r2SCAN+rVV10 run on monoclinic NpCs3O2Cl4 [C2/c, no. 15], (0 0 1) face, terminated by half a layer of Cs over CsOCl finished: γ_avg = 0.28 J/m2, position of filled surface states above the valence band edge = 0.22 eV, average tensile surface stress (τ11 + τ22)/2 = 0.1 N/m
r2SCAN run on rhombohedral Rh4Mg3Sb [R-3m, no. 166], (0001) face, terminated by half a layer of Rh over Sb and, on the other side, terminated by half a layer of Rh over Mg finished: γ_avg = 1.87 J/m2, average tensile surface stress (τ11 + τ22)/2 = 1.8 N/m
r2SCAN run on Heusler GaZrNi2, (1 1 1) face, terminated by half a layer of Ni over Zr and, on the other side, terminated by half a layer of Ni over Ga finished: γ_avg = 2.03 J/m2, average tensile surface stress (τ11 + τ22)/2 = 3.3 N/m
r2SCAN run on hexagonal PtIr2Mg3Y3 [P-62m, no. 189], (11-20) face, terminated by 2 Mg over Ir2Pt and, on the other side, terminated by Mg over 2 Y finished: γ_avg = 1.20 J/m2, average tensile surface stress (τ11 + τ22)/2 = 1.9 N/m
r2SCAN run on monoclinic FeMnSi2 [P21, no. 4], (0 1 0) face, terminated by FeSi over MnSi and, on the other side, terminated by MnSi over FeSi finished: γ_avg = 1.88 J/m2, average tensile surface stress (τ11 + τ22)/2 = 1.6 N/m
r2SCAN run on Zr3CN2 [P-3m1], (10-11) surface, ending in half a plane of N over Zr and C and, on the other side, ending in half a plane of N over Zr and N finished: γ_avg = 2.12 J/m2, average tensile surface stress (τ11 + τ22)/2 = 1.0 N/m
r2SCAN run on monoclinic Rh2Ca5 [C2/c, no. 15], (0 0 1) face, terminated by half a layer of Ca over Ca and CaRh finished: γ_avg = 0.82 J/m2, average tensile surface stress (τ11 + τ22)/2 = 1.0 N/m
r2SCAN+rVV10 run on orthorhombic W2VNbS8 [Pmm2, no. 25], (0 1 0) face, terminated by 2 S over VW and, on the other side, terminated by 2 S over NbW finished: γ_avg = 0.20 J/m2, cleavage energy per unit area = 25.2 meV/Å^2, average tensile surface stress (τ11 + τ22)/2 = 0.0 N/m
r2SCAN run on hexagonal Sn3AgZr5 [P63/mcm, no. 193], (0001) face, terminated by Zr3Sn3 over Zr2Ag and, on the other side, terminated by Zr2Ag over Zr3Sn3 finished: γ_avg = 1.54 J/m2, average tensile surface stress (τ11 + τ22)/2 = 1.5 N/m
r2SCAN run on L21 GaMnRu2, (1 0 0) face, terminated by 2 Ru over MnGa and, on the other side, terminated by MnGa over 2 Ru finished: γ_avg = 2.61 J/m2, average tensile surface stress (τ11 + τ22)/2 = 0.9 N/m
r2SCAN run on rhombohedral Cr8Mn3AgS16 [R3m, no. 160], (0001) face, terminated by half a layer of Cr over Mn, 3 S, S, 3 Cr and S finished: γ_avg = 0.95 J/m2, average tensile surface stress (τ11 + τ22)/2 = 0.5 N/m
r2SCAN run on tetragonal CuAg2GeS4 [I-4, no. 82], (1 1 0) face, terminated by S over AgGe and, on the other side, terminated by S over AgCu finished: γ_avg = 0.47 J/m2, average tensile surface stress (τ11 + τ22)/2 = 0.1 N/m
r2SCAN run on BaSrCu2O4 [Amm2], (100) surface, ending in BaCuO2 over SrCuO2 and, on the other side, ending in SrCuO2 over BaCuO2 finished: γ_avg = 0.85 J/m2, E_CBM − ESS (lowest unoccupied surface state) = 0.25 eV, average tensile surface stress (τ11 + τ22)/2 = 1.5 N/m
r2SCAN run on Co3N [P6322], (0001) surface, ending in N over 3 Co and, on the other side, ending in 3 Co over N finished: γ_avg = 1.89 J/m2, average tensile surface stress (τ11 + τ22)/2 = 2.0 N/m
r2SCAN run on CaCu5-type Fe5Y, (0001) face, terminated by 3 Fe over YFe2 and, on the other side, terminated by YFe2 over 3 Fe finished: γ_avg = 2.09 J/m2, average tensile surface stress (τ11 + τ22)/2 = 0.7 N/m
r2SCAN run on monoclinic Mo2VS4 [C2/m, no. 12], (1 0 0) face, terminated by S over V and, on the other side, terminated by S over Mo finished: γ_avg = 1.26 J/m2, average tensile surface stress (τ11 + τ22)/2 = 0.5 N/m